Calculated properties

We ran LDA+SOC on tetragonal CoRuPd4Al6 (space group I4/mmm) and found that its density of states N(E) averaged over approximately E_F ± 0.4 eV is 0.336 states/eV per atom.
We ran vdW-DF on PtCu2Al (space group P4/mmm) and found that its calculated electronic band gap is 0.0 eV.
When NbSnS2Se2 (space group P-6m2) (at 1.5 GPa) is calculated with r2SCAN+D3(BJ), the (V − V_0)/V_0 is -3.445 %.
We ran r2SCAN+rVV10 on orthorhombic CuZnSb (space group Cmcm) and found that its cell volume per atom is 19 A^3/atom.
We ran HSE06 on tetragonal W2SO5 (space group P4mm) (remark: doubtful: two programs disagree under PBEsol) and found that its c is 5.747 Å and its shortest center-to-vertex distance in the W coordination polyhedron is 1.683 Å.
We ran OFR2 on YZrN2 (space group P4/mmm) and found that its density of states N(E) averaged over approximately E_F ± 0.2 eV is 0.223 states/eV per atom and its mean Fermi speed is 8.733 10⁵ m/s.
When MgAlIn2 (space group I-4m2) is calculated with PBEsol, the θ_D from the mean sound velocity is 187.8 K.
We ran mBEEF on tetragonal Cd3SnSe4 (space group I-42m) (ε_[100] = -1%, uniaxial) and found that its strain-induced change in total energy is 0.238 meV atom⁻¹ and its stress along the uniaxial loading direction (positive for tension) is -0.172 GPa.